K2SrSnTe4 in I-42m
functional: r²SCAN+rVV10
occupied Te 5s band center relative to the valence band maximum: -10.11 eV
occupation n_5p per Te atom: 4.8
occupied Te 5p band center relative to the valence band maximum: -1.41 eV

Rh₂SnS₃ in P3̄m1
functional: DFT (r2SCAN)
mean imaginary dielectric constant ε₂ due to interband transitions at wavelengths of 800 to 2500 nm: 30

VO₃ in C2/m
functional: hybrid DFT (HSE06)
calculated electronic band gap: 2.04 eV

Cs₂RbMnCl₆ in I4/mmm
functional: r²SCAN+U+rVV10
modulus of the rubidium nuclear quadrupole coupling e²Qq/h: 10.7 MHz
highest pure quadrupole resonance frequency of rubidium: 5.36 MHz
main component Vzz of the EFG tensor at Mn: -5.15 ×10²¹ V/m²
asymmetry parameter of the electric field gradient at Mn: 0.00
modulus of the manganese nuclear quadrupole coupling e²Qq/h: 41.1 MHz
highest pure quadrupole resonance frequency of manganese: 12.3 MHz

VFe₃ in Fm3̄m
functional: DFT (r2SCAN)
mean Bader charge on vanadium atoms: 0.89 e
mean Bader charge on iron atoms: -0.30 e

MnAu₄ in I4/mmm
functional: DFT (r2SCAN)
occupation n_3d per Mn atom: 5.5
barycentre of the filled part of the Mn 3d band referenced to the Fermi energy: -3.33 eV
occupation n_5d per Au atom: 9.8
barycentre of the filled part of the Au 5d band referenced to the Fermi energy: -4.48 eV

ordered Mg₂.₅Zn₀.₅Rh₂ in P4/mmm
functional: DFT (r2SCAN)
E_f: -0.42 eV/atom

Ca2OsH6 in Fm-3m
functional: DFT (r2SCAN)
mean Bader charge on calcium atoms: 1.50 e
mean Bader charge on osmium atoms: -0.08 e
mean Bader charge on hydrogen atoms: -0.49 e

double perovskite Ca₂GaTaO₆
functional: r²SCAN with spin–orbit coupling
valence-band spin splitting: 0.00 meV
valence-band spin-splitting constant: 0.00 eV Å
spin-splitting energy ΔE (CB): 0.00 meV
spin-splitting parameter α of the conduction band: 0.00 eV Å

LaMnInS₃ in Pnma
functional: DFT (r2SCAN)
mean Bader charge on lanthanum atoms: 1.93 e
mean Bader charge on manganese atoms: 1.16 e
mean Bader charge on indium atoms: 0.67 e
mean Bader charge on sulfur atoms: -1.25 e

SrPu(BO₃)₂ in R3̄
functional: DFT (r2SCAN)
μ0M: 0.35 T

Rb₂CdCl₂F₂ in I4/mmm
functional: hybrid DFT (HSE06)
calculated electronic band gap: 5.40 eV